First-principles data

Compound & Space group & Case & Functional & Remark & Valence band maximum below the vacuum level [eV] & observed \\
\hline
delta-gallium selenide & - & 2D sheet, 1L & DFT-LDA & - & 6.01 & GaSe (phase not stated): ionisation energy 5.4 eV \\
ordered Ga$_{0.5}$Al$_{0.5}$Sb & R3m, rhombohedral & (11$\bar{2}$0) face, 8.7 Å thin film & LAK & - & 4.85 & - \\
ordered Zr$_{0.5}$Ti$_{0.5}$O$_{2}$ & - & (100)-cut slab, ~10 Å thick, outermost O replaced by S & r²SCAN & - & 7.49 & - \\
Hf$_{3}$S$_{5}$Te & - & 2D sheet & r²SCAN & - & 6.16 & - \\
WMoS$_{2}$Se$_{2}$ & Cm, monoclinic & 2D sheet, 3-layer & PBE+D3(BJ) & - & 5.02 & - \\
HfSnO$_{4}$ & Cmmm, orthorhombic & (010) face, 10.2 Å thin film & GGA-PBE & - & 7.16 & - \\
LiBaGaP$_{2}$ & I$\bar{4}$m2, tetragonal & (100) face, 7.9 Å thin film & PBE+D3 & - & 3.95 & - \\
PbSb$_{2}$Te$_{4}$ & R$\bar{3}$m, rhombohedral & 2D sheet, 2-layer & r²SCAN & - & 4.89 & - \\
Ca$_{2}$VN$_{3}$ & C2/c, monoclinic & (001) face, 11.5 Å thin film & PBE0 & - & 5.44 & - \\
GdScO3 & Pnma & (001) surface, 10.9 Å film & GGA-PBEsol & - & 5.58 & - \\
WSSe & P3m1, trigonal & 2D sheet, 1L & PBE+D3(BJ) & doubtful & 5.73 & - \\
bismuth oxytelluride & - & (101)-cut slab, around 8 Å in thickness, indices relative to the ordered structure's axes, outermost Bi exchanged for La & r²SCAN+D3(BJ) & - & 2.40 & - \\
red mercuric iodide & - & 2D sheet, 1L & r²SCAN+D3(BJ) & - & 6.42 & - \\
Pt$_{2}$Pd$_{2}$Se$_{4}$Te$_{3}$S & - & 2D sheet & r²SCAN & doubtful & 5.33 & - \\
ordered GaP$_{0.4}$As$_{0.6}$ & Imm2, orthorhombic & (100) face, 7.9 Å thin film & HSE06@PBE & - & 5.51 & - \\
Mg2ZnO3 & - & (001) film, about 9 Å thick ({110} on the underlying cubic axes), with Cd for the outermost Mg & PBE+rVV10L & - & 4.52 & - \\